Calculated properties

Ta substituting for Ti at the (011) twin boundary in C54 TiSi2, 0.88 solute atoms per nm², with a the shortest axis and c the longest by r2SCAN (remark: the solute's site lies off the boundary plane) → shortest Ta-Si distance 2.52 Å, shortest Ta-Ti distance 3.18 Å, Bader charge of the Ta solute 0.87 e, expansion normal to the boundary, relative to the clean one 0.01 Å